First-principles data

Crystal & Functional & Remark & Harmonic free energy of adsorption at 10 Pa (200 °C) [eV] & Harmonic free energy of adsorption at 10 Pa (300 °C) [eV] & Harmonic free energy of adsorption at 10 Pa (400 °C) [eV] \\
\hline
BBr₃* on Mo(111) & RPBE//rev-vdW-DF2 & the same calculation in rev-vdW-DF2 missed its lab check on binding energies; some starts fell apart, so it may be short-lived & -0.69 & -0.44 & -0.19 \\